When Au₃Li (P4/mmm) (lattice parameters set to Au₃Zn values) is calculated with DFT (PBEsol), the DOS within ~0.2 eV of EF is 0.299 states/eV per atom, the Drude plasma energy ħω_p averaged over directions is 7.762 eV, the ωp (basal plane) is 7.705 eV, the Drude plasma energy ħω_p along the c axis is 7.874 eV, the bulk resistivity × MFP, directional mean is 9.530 10⁻¹⁶ Ω m² and the ab-plane ρ × λ is 9.475 10⁻¹⁶ Ω m².

When VRh (Pm3̄m) is calculated with HSE06 hybrid DFT (remark: without LO-TO splitting), the highest optical phonon frequency at Γ is 187 cm⁻¹.

We ran HSE12+SOC on Pd₆CuAu₂Zn₃ (Cmmm) and found that its volume is 14.8 Å^3/atom.

We ran r2SCAN meta-GGA on AgAl3As2Te2 (P-4m2) and found that its E_form is -0.50 eV per atom.

We ran r2SCAN meta-GGA on MgSe (P4₂/mnm) (+3.38% [001]/[110] shear strain) and found that its average nearest-neighbor distance ⟨dNN⟩ is 2.549 Å, its shortest bond length from Mg to its first coordination sphere is 2.546 Å and its distance from Mg to its farthest first-shell neighbor is 2.590 Å.

We ran HSE06 hybrid DFT on ordered Ga₀.₅Al₀.₅P₀.₇₅Sb₀.₂₅ (R3m) and found that its lowest q = 0 optical phonon frequency ν_opt (minus sign if imaginary) is 52.90 cm⁻¹.

We ran DFT (PBEsol) on hcp Ru (P63/mmc) (+3% uniaxial strain along [11-20], other dimensions held) and found that its lowest q = 0 optical phonon frequency ν_opt (minus sign if imaginary) is 191.9 cm⁻¹.

When kagome FeGe (uniaxial strain ε = -2.4% along [11̄00]) is calculated with r2SCAN meta-GGA, the length of lattice vector a is 4.908 Å, the lattice parameter c is 4.121 Å, the theoretical density is 7.325 g/cc, the average nearest-neighbor distance ⟨dNN⟩ is 2.470 Å, the shortest bond length from Fe to its first coordination sphere is 2.454 Å and the distance from Fe to its farthest first-shell neighbor is 2.515 Å. Experiment gives unstrained FeGe (hexagonal, P6/mmm) a = 5.003 Å (X-ray diffraction).

When Zn₃Cd₂In₂S₈ (F222) ((001) biaxial strain, ε = -3.6%) is calculated with HSEsol, the volume is 21.9 Å^3/atom.

We ran DFT (PBEsol) on ordered CsBa₀.₂₅Sr₀.₇₅Bi (I4̄2m) ((001) biaxial strain, ε = -1.6%) and found that its lowest q = 0 optical phonon frequency ν_opt (minus sign if imaginary) is 27.53 cm⁻¹.

We ran DFT (PBEsol) on ordered Si₁.₅Ge₀.₅N₂O (P1) and found that its average high-frequency dielectric constant is 3.773 and its long-wavelength refractive index n∞ averaged over polarisation directions is 1.942.

When rhombohedral BaBiO₃ (uniaxial strain ε = +0.8% along [0001]) is calculated with r2SCAN meta-GGA, the lowest q = 0 optical phonon frequency ν_opt (minus sign if imaginary) is -35.54 cm⁻¹.

When ordered Al₀.₅Ga₀.₅ (P6̄m2) is calculated with WC, the volume is 17.2 Å^3/atom.

When Ru₃ZnAl₄ (Pmmm) is calculated with DFT (PBEsol), the electron-phonon resistivity at 300 K is 11.6 μΩ cm.

We ran AM05 on Al₂NP (Pmn2₁) ((001) biaxial strain, ε = -1%) and found that its calculated energy gap is 0.22 eV.

When InAl₅N₆ (P31m) is calculated with PET-OMAD-S (machine-learned potential), the volume is 11.2 Å^3/atom.